Computed values

Crystal & Space group & Theory & Interband imaginary permittivity ε″ at 0.5 eV & Interband imaginary permittivity ε″ at 0.75 eV & Interband imaginary permittivity ε″ at 1 eV & Interband imaginary permittivity ε″ at 1.25 eV & Interband imaginary permittivity ε″ at 1.5 eV & Interband imaginary permittivity ε″ at 2 eV \\
\hline
PrTl3 & Pm-3m, #221 & r²SCAN & 94 & 58 & 40 & 33 & 26 & 19 \\